HfNPPb, ultrathin sheet, isotropic in-plane strain of -3% by DFT (LDA) (remark: doubtful) -> workfunction 5.46 eV
ordered W<sub>0.5</sub>Mo<sub>0.5</sub>S<sub>2</sub>, ultrathin sheet by PBE+SOC (remark: doubtful) -> workfunction 5.61 eV
MoReS<sub>4</sub>, ultrathin sheet by DFT-PBE -> workfunction 4.46 eV
HfVS4, sheet, +4% biaxial strain in its plane by DFT-PBE -> workfunction 6.06 eV
SSe<sub>3</sub>SnTi, ultrathin sheet, ε = +3% along the shortest lattice translation, zero transverse strain by WC+SOC -> workfunction 5.95 eV
WReTe4, sheet by DFT-PBE -> workfunction 4.36 eV
CrSe<sub>2</sub>, ultrathin sheet, uniaxial strain of +4% in the sheet plane, transverse to the shortest primitive vector, no Poisson relaxation by DFT-r2SCAN -> workfunction 6.18 eV
VS2, sheet by DFT-r2SCAN (remark: doubtful) -> workfunction 5.49 eV
FeSe<sub>2</sub>Te<sub>2</sub>V, ultrathin sheet, at the lattice parameters of FeVS<sub>2</sub>Te<sub>2</sub> by DFT-PBE (remark: doubtful) -> workfunction 4.04 eV
C, ultrathin sheet by HSE03 (remark: doubtful) -> workfunction 4.29 eV
BiBrInP, ultrathin sheet by DFT-PBEsol -> workfunction 4.81 eV
CuAlPBr, sheet, -0.5% biaxial strain in its plane by DFT (LDA) (remark: doubtful) -> workfunction 4.73 eV